Calculated properties

Within hybrid DFT (HSE06), the Sc$_{4}$Cu$_{2}$ZnAl (11-20) surface in R-3m (thickness t = 11.6 Å) is found to have a calculated band gap of 0.00 eV.
Within EAM (force field), the Ta$_{2}$MoPd (110) surface in P4/mmm (thickness t = 11.4 Å) is found to have a surface energy of 1.94 J/m².
Within DFT (r2SCAN), P substituting for O in BNbO4 in F-43m (1 in 16) is found to have a lattice constant a of 7.471 Å, a mean distance from the doped site to its nearest neighbour of 2.070 Å and a change in volume per atom of -4.909 %.
Within DFT-LDA, the point defect V$_{\mathrm{Te}}^{0}$ (site 1 of 3) in SnGeSeTe in P3m1 (48-atom cell, μ$_{i}$ = μ$_{i}$(pure element)) is found to have a formation energy of 2.12 eV.
Within DFT (r2SCAN), Sc$_{6}$IrO$_{12}$ in R-3 is found to have a net magnetic moment of 0.16 μB per atom.
Within DFT (PBEsol), the (100) surface of K3VO4 in I-42m (13.9 Å film) is found to have an ionization potential of 4.87 eV.
TaWIr$_{3}$Co$_{3}$ in Amm2 was studied in DFT-LDA (remark: doubtful: the result may owe much to the strain of another method's geometry), where its density of states within about 0.4 eV of the Fermi level equals 0.777 states/eV per atom.
Within DFT (PBEsol), Hf$_{2}$VC$_{3}$ in I4/mmm is found to have a calculated band gap of 0.00 eV.
The point defect Ti$_{\mathrm{Nb}}$ in LiNbTe$_{2}$ in P6$_{3}$/mmc (substitution level 1/8) was studied in DFT-LDA (remark: doubtful: it includes the strain energy of another functional's geometry), where its substitution energy equals -0.53 eV.
Within hybrid DFT (HSE06), the (100) surface of MoMn2B4 in Immm (7.5 Å film) (remark: doubtful: it includes the strain energy of another functional's geometry) is found to have a surface energy of 2.83 J/m².
Within hybrid DFT (HSE06), Au substituting for Pt in Zr4PtCu in P4/mmm (1 in 4) is found to have a substitution energy of 1.23 eV.
Within DFT (r2SCAN), the point defect Cd$_{\mathrm{Sb}}$ in LaPtSb in P6$_{3}$/mmc (substitution level 1/8) is found to have a calculated gap between filled and empty levels of 0.000 eV.
Within DFT (PBEsol), the MnP-type vanadium(II) sulfide (110) surface (thickness t = 8.3 Å) is found to have a work function of 4.28 eV.
The (110) surface of HfPdCu in P4/mmm (7.1 Å film) was studied in vdW-DF-C09, where its calculated band gap equals 0.00 eV.
Cl substituting for N (next to 3 Hf and 3 Zr) in Hf3Zr5N8 in R-3m (1 in 16) was studied in r2SCAN+SOC (remark: doubtful: it includes the strain energy of another functional's geometry), where its substitution energy equals 4.38 eV.
the Ti$_{4}$Nb$_{3}$ (110) surface in I4/mmm (thickness t = 9.2 Å) was studied in DFT (PBEsol), where its surface energy equals 2.07 J/m².